Simulation summary

- amorphous multicomponent oxide with In, Ga and Zn cations in a mole ratio of 3:1:2, O atom (bonded to 1 In, 1 Ga and 1 Zn; 3.23 Å from the defect) at interstitial H (charge -1; as a hydroxyl; nearest metals Ga at 2.4 Å, Ga at 2.5 Å, In at 2.6 Å, In at 2.7 Å and Zn at 3.2 Å): r²SCAN (remark: such values missed their lab check; a learned potential made the glass; it may ionize in a larger cell; metals trap two of the electrons, and in HSE06 such forms are almost never as stable as charge +1) ¹⁷O NMR quadrupolar coupling parameter C_Q 5.22 MHz, EFG asymmetry parameter η 0.76
- amorphous In-Ga oxide (In:Ga = 1:1), O atom (bonded to 1 In and 2 Ga at 1.85 to 2.25 Å), defect-free, quenched sample 6: LAK on r2SCAN geometries (remark: such values missed their lab check; a learned potential made the glass) ¹⁷O NMR quadrupolar coupling parameter C_Q 4.82 MHz
- amorphous Ga-Zn mixed oxide with a molar Ga-to-Zn ratio of 1:2, O atom (bonded to 3 Ga at 1.87 to 1.89 Å), quenched, defect-free, sample ID 3: r2SCAN with semicore states (remark: such values missed their lab check; a learned potential made the glass) ¹⁷O NMR quadrupolar coupling parameter C_Q 6.17 MHz
- amorphous multicomponent oxide with In, Ga and Zn cations in a mole ratio of 5:1:3, O atom (bonded to 3 In and 1 Zn; 3.24 Å from the defect) at an O vacancy with one H 3.7 Å away (charge +1; as H on metal; the missing O was bonded to 3 In and 1 Zn; the metals nearest to the vacant site are Zn at 1.6 Å, In at 2.1 Å, In at 2.6 Å, Zn at 3.0 Å and In at 3.0 Å): LAK on r2SCAN geometries (remark: such values missed their lab check; a learned potential made the glass) ¹⁷O NMR quadrupolar coupling parameter C_Q -2.42 MHz
- amorphous In-Ga oxide (In:Ga = 1:5), O atom (neighbours Ga at 1.90 Å (which has 4 O), Ga at 1.97 Å (3 O), In at 2.12 Å (6 O); 2.34 Å from the defect) at an O vacancy with one H 2.9 Å away (charge -1; as H on metal; the missing O was bonded to 4 Ga; the metals nearest to the vacant site are Ga at 1.4 Å, Ga at 1.5 Å, Ga at 2.4 Å, Ga at 3.5 Å and Ga at 3.8 Å): HSE06 on r2SCAN geometries (remark: such values missed their lab check; a learned potential made the glass; metals trap two of the electrons, and in HSE06 such forms are almost never as stable as charge +1) ¹⁷O NMR quadrupolar coupling parameter C_Q 6.65 MHz, EFG asymmetry parameter η 0.51
- amorphous In-Ga-Zn oxide (In:Ga:Zn = 3:1:1), O atom (bonded to 3 In; to 4 In without the defect; 3.25 Å from the defect) at an O vacancy holding two H (charge +2; as one H on metal and a hydroxyl; the missing O was bonded to 4 In; nearest metals In at 2.1 Å, In at 2.5 Å, In at 2.6 Å, In at 3.1 Å and In at 3.7 Å): r²SCAN (remark: such values missed their lab check; a learned potential made the glass) ¹⁷O NMR quadrupolar coupling parameter C_Q -3.84 MHz, EFG asymmetry parameter η 0.52
- amorphous In-Zn mixed oxide with a molar In-to-Zn ratio of 1:5, O atom (bonded to 4 Zn; 3.11 Å from the defect) at an O vacancy with one H 2.6 Å away (charge +1; as H on metal; the missing O was bonded to 1 In and 3 Zn; the metals nearest to the vacant site are Zn at 2.4 Å, Zn at 2.6 Å, Zn at 2.7 Å, In at 2.9 Å and Zn at 3.1 Å): LAK on r2SCAN geometries (remark: such values missed their lab check; a learned potential made the glass; includes a lasting rearrangement of the glass) ¹⁷O NMR quadrupolar coupling parameter C_Q -2.47 MHz
- amorphous multicomponent oxide with In, Ga and Zn cations in a mole ratio of 2:1:3, O atom (bonded to 1 In and 3 Zn at 1.93 to 2.12 Å), quenched, defect-free, sample ID 6: r2SCAN with semicore states (remark: such values missed their lab check; a learned potential made the glass) ¹⁷O NMR quadrupolar coupling parameter C_Q 1.08 MHz
- a-InGaZnO$_4$ obtained at a quenching rate of 3 K ps⁻¹, O atom (bonded to 1 In and 2 Ga; 2.98 Å from the defect) at an O vacancy with one H 2.1 Å away (charge -1; as H on metal; the missing O was bonded to 2 In, 1 Ga and 1 Zn; the metals nearest to the vacant site are In at 1.3 Å, In at 2.1 Å, Ga at 2.3 Å, Zn at 2.7 Å and Ga at 3.4 Å): HSE06 on r2SCAN geometries (remark: such values missed their lab check; a learned potential made the glass; metals trap two of the electrons, and in HSE06 such forms are almost never as stable as charge +1) ¹⁷O NMR quadrupolar coupling parameter C_Q 4.02 MHz
- amorphous Ga-Zn mixed oxide with a molar Ga-to-Zn ratio of 1:1, O atom (bonded to 2 Ga and 1 Zn; 3.31 Å from the defect) at an O vacancy holding one H (charge +1; as H on metal; the missing O was bonded to 2 Ga and 1 Zn; nearest metals Ga at 1.5 Å, Ga at 2.1 Å, Zn at 2.3 Å, Ga at 3.3 Å and Ga at 3.4 Å): HSE06 on r2SCAN geometries (remark: such values missed their lab check; a learned potential made the glass) ¹⁷O NMR quadrupolar coupling parameter C_Q 5.16 MHz
- Ga$_2$O$_3$ in the amorphous state, O atom (bonded to 3 Ga; 3.83 Å from the defect) at an O vacancy holding one H (charge +1; as H on metal; the missing O was bonded to 3 Ga; nearest metals Ga at 2.0 Å, Ga at 2.0 Å, Ga at 2.2 Å, Ga at 3.1 Å and Ga at 3.3 Å): LAK on r2SCAN geometries (remark: such values missed their lab check; a learned potential made the glass) ¹⁷O NMR quadrupolar coupling parameter C_Q 5.35 MHz
- amorphous In-Ga mixed oxide with a molar In-to-Ga ratio of 2:1, O atom (bonded to 2 In and 1 Ga at 1.84 to 2.15 Å), quenched, defect-free, sample ID 3: LAK on r2SCAN geometries (remark: such values missed their lab check; a learned potential made the glass) ¹⁷O NMR quadrupolar coupling parameter C_Q 3.41 MHz